| Formula | Space group | Case | Theory | Remark | Result |
|---|---|---|---|---|---|
| FeSe | - | (10-10) thin film, roughly 10 angstroms thick | DFT (PBE) | - | electronic DOS in a window of about ±0.2 eV centered on the Fermi energy 1.073 states/eV per atom; degree of spin polarisation around E<sub>F</sub> -37.05 %; max. atomic spin moment m<sub>s</sub> 2.212 μ_B |
| NbSSe | R3m | sheet, 4 layers | PBE+D2 | - | electronic DOS in a window of about ±0.2 eV centered on the Fermi energy 0.887 states/eV per atom |
| ZrTi<sub>5</sub>N<sub>6</sub> (0 1 0) | C2/m, no. 12 | t<sub>film</sub> = 9.2 Å | r2SCAN+rVV10 | - | electronic DOS in a window of about ±0.2 eV centered on the Fermi energy 0.364 states/eV per atom |
| MgIr<sub>2</sub>Si | Fm-3m, no. 225 | - | DFT (r2SCAN) | - | electronic DOS in a window of about ±0.2 eV centered on the Fermi energy 0.319 states/eV per atom; ⟨v<sub>F</sub>⟩ 3.593 10⁵ m/s |
| 2H-NbS<sub>2</sub> | - | two-dimensional structure, 1L | DFT (LDA) | - | electronic DOS in a window of about ±0.2 eV centered on the Fermi energy 0.830 states/eV per atom |
| TiTaRu2 | P4/mmm | - | RPBE | - | electronic DOS in a window of about ±0.2 eV centered on the Fermi energy 0.772 states/eV per atom; ⟨v<sub>F</sub>⟩ 3.306 10⁵ m/s |
| GeP<sub>3</sub> | R-3m, no. 166 | - | DFT (PBE) | - | electronic DOS in a window of about ±0.2 eV centered on the Fermi energy 0.216 states/eV per atom |
| CsAgF<sub>3</sub> (1 0 0) | I4/mcm, no. 140 | t<sub>film</sub> = 9.5 Å | WC | - | electronic DOS in a window of about ±0.2 eV centered on the Fermi energy 0.240 states/eV per atom |
| MnP-type NiSi (1 0 0) | Pnma, no. 62 | t<sub>film</sub> = 5.1 Å | DFT (PBE) | doubtful | electronic DOS in a window of about ±0.2 eV centered on the Fermi energy 0.743 states/eV per atom |
| RuSn<sub>2</sub> (1 0 1) | I4/mcm, no. 140 | t<sub>film</sub> = 4.2 Å | DFT (PBEsol) | - | electronic DOS in a window of about ±0.2 eV centered on the Fermi energy 0.875 states/eV per atom |
| WTi<sub>3</sub>C<sub>4</sub> (11-20) | R-3m, no. 166 | t<sub>film</sub> = 7.7 Å | DFT (PBEsol) | - | electronic DOS in a window of about ±0.2 eV centered on the Fermi energy 0.366 states/eV per atom |
| PdNiGe | Pmn21 | (100) surface, 5.8 Å film | DFT (PBE) | - | electronic DOS in a window of about ±0.2 eV centered on the Fermi energy 0.624 states/eV per atom |
| Co<sub>2</sub>Ni<sub>2</sub>Cu (0 0 1) | Immm, no. 71 | t<sub>film</sub> = 12.4 Å | DFT (PBEsol) | - | electronic DOS in a window of about ±0.2 eV centered on the Fermi energy 1.135 states/eV per atom; degree of spin polarisation around E<sub>F</sub> -73.78 %; max. atomic spin moment m<sub>s</sub> 1.845 μ_B |
| NbW<sub>2</sub> (0 1 0) | Fmmm, no. 69 | t<sub>film</sub> = 11.4 Å | DFT (PBE) | - | electronic DOS in a window of about ±0.2 eV centered on the Fermi energy 0.711 states/eV per atom |
| β-Nb2N | P-31m | (10-10) surface, 9.1 Å film | revPBE | - | electronic DOS in a window of about ±0.2 eV centered on the Fermi energy 0.709 states/eV per atom |
| TiNbO<sub>4</sub> (1 0 0) | Cmmm, no. 65 | t<sub>film</sub> = 13.2 Å | DFT (PBEsol) | - | electronic DOS in a window of about ±0.2 eV centered on the Fermi energy 0.485 states/eV per atom |